Simulation summary

| compound | symmetry | system | functional | remark | heat of formation [eV per atom] | experimental value |
|---|---|---|---|---|---|---|
| RuC$_{2}$ | Pmmn, no. 59 | - | PET-MAD-S 1.6 (machine-learned potential) | - | 0.48 | - |
| MoWTe$_{4}$ | Pmn2$_{1}$, no. 31 | 2D slab, layer count 1 | r²SCAN+rVV10 | doubtful: it includes the strain energy of another functional's geometry | -0.12 | - |
| ZnMgO$_{2}$ | Pmn2$_{1}$, no. 31 | - | GGA-PBEsol | - | -2.10 | - |
| Al$_{6}$P$_{2}$As$_{3}$Sb | Cm, no. 8 | - | PET-OMat-S+D3(BJ) (machine-learned potential) | - | -0.38 | - |
| GaAl2P3 | Imm2 | - | r²SCAN | doubtful: it includes the strain energy of another functional's geometry | -0.67 | - |
| HfSi$_{2}$N$_{4}$ | Pm, no. 6 | - | MACE-MPA-0+D3(BJ) (machine-learned potential) | - | -1.24 | - |
| In2Ga3As5 | C2 | - | GGA-PBEsol | - | -0.26 | - |
| Fe7Co5NiPt | Amm2 | - | optB88-vdW | doubtful: it includes the strain energy of another functional's geometry | 0.00 | - |
| BeCo2Si | Fm-3m | - | MACE-MPA-0 (machine-learned potential) | - | -0.60 | - |
| Al$_{2}$Ga$_{4}$SbAs$_{5}$ | Cm, no. 8 | - | PET-OMAD-S (machine-learned potential) | - | -0.30 | - |
| GaInP$_{2}$ | P3m1, no. 156 | - | GGA-PBE | - | -0.28 | - |
| TiSn2S6 | C2/m | sheet, 1 layer | r²SCAN | doubtful: it includes the strain energy of another functional's geometry | -0.77 | - |
| Ti3Cr2MoN6 | P-6 | - | GGA-PBEsol | - | -1.05 | - |
| Cu$_{7}$Ag$_{2}$Au$_{3}$ | P$\bar{4}$m2, no. 115 | - | GGA-PBE | doubtful: it includes the strain energy of another functional's geometry | 0.01 | - |
| AuCoSe$_{4}$ | P2$_{1}$/c, no. 14 | - | GGA-PBE | - | -0.10 | - |
| Na$_{4}$SiGeO$_{6}$ | Cm, no. 8 | - | MACE-MPA-0 (machine-learned potential) | - | -2.21 | - |
| YSc3In2N6 | Pmmm | - | r²SCAN | doubtful: it includes the strain energy of another functional's geometry | -1.36 | - |
| In$_{5}$AlP$_{6}$ | P31m, no. 157 | - | PBE+D3 | doubtful: it includes the strain energy of another functional's geometry | -0.31 | - |
| Cd$_{8}$ZnMgSe$_{10}$ | Pm, no. 6 | - | LDA | - | -0.55 | - |
| WTe$_{2}$ | Pmn2$_{1}$, no. 31 | - | LDA | doubtful: it includes the strain energy of another functional's geometry | -0.11 | formation enthalpy = -38 kJ/mol (single crystal, 298.15 K, fluorine combustion calorimetry) |
| Bi$_{4}$S$_{3}$Se$_{3}$ | C2/m, no. 12 | - | MACE-MPA-0+D3(BJ) (machine-learned potential) | - | -0.47 | - |
| Sc$_{6}$YN$_{7}$ | R$\bar{3}$m, no. 166 | - | GGA-PBEsol | - | -2.05 | - |
| GaIn$_{2}$Te$_{3}$ | Immm, no. 71 | - | GGA-PBE | - | -0.26 | - |
| SnZrSe$_{4}$ | P2/m, no. 10 | - | r²SCAN | doubtful: it includes the strain energy of another functional's geometry | -0.92 | - |
| NbTaN | P3m1, no. 156 | - | r²SCAN+SOC | doubtful: it includes the strain energy of another functional's geometry | -0.92 | - |
| stishovite (SiO$_{2}$) | P4$_{2}$/mnm, no. 136 | - | GGA-PBE | - | -2.62 | formation enthalpy = -874.4 kJ/mol (stishovite, 298 K) |
| Cu$_{2}$Co | I4/mmm, no. 139 | - | GGA-PBEsol | - | 0.13 | - |
| YGaAl2O6 | R32 | - | LDA | doubtful: it includes the strain energy of another functional's geometry | -3.21 | - |
| WTa | Cmmm, no. 65 | - | PET-OMat-S (machine-learned potential) | - | -0.06 | - |
| TaZrS$_{2}$Se$_{2}$ | Pm, no. 6 | 2D slab, layer count 1 | PET-MAD-S 1.6 (machine-learned potential) | doubtful: it includes the strain energy of another functional's geometry | -1.33 | - |
| SnGe$_{2}$SeTe$_{2}$ | P3m1, no. 156 | - | PET-OMAD-S (machine-learned potential) | - | -0.21 | - |
| CuAg$_{2}$Ir$_{7}$Co$_{2}$ | Pm, no. 6 | - | GGA-PBEsol | - | 0.18 | - |